Compound & Space group & Case & Method & Remark & Isotropic ¹⁷⁷Hf hyperfine coupling a [MHz] & Axial ¹⁷⁷Hf hyperfine coupling b (A∥ = a + 2b) [MHz] \\
\hline
monoclinic HfO2 & P21/c & interstitial Mo, charge -3, spin 1/2, about C1 symmetry, nucleus: Hf with 7 O at 2.04 to 2.25 Å, 4.4 Å from the atom with the most spin & PBEsol on HSE06 geometries & hardly checked against measurements for such a metal; this charge is never the stable one; the orbital term is left out, and may be large; the isotropic part lacks core polarization & 15.7 & 0.90 \\